Computed values

DFT-r2SCAN run on Ni3Al (trinickel aluminide) (#221), boron trapped by the aluminum vacancy (remark: not checked against measurements; run without spin, though r2SCAN would give the crystal moments) finished: log10 of the vacancy concentration per host atom required to trap 50% of the B at 100 °C = -9.7, log10 of the vacancy concentration per host atom required to trap 50% of the B at 400 °C = -6.4, log10 of the vacancy concentration per host atom required to trap 50% of the B at 800 °C = -5.0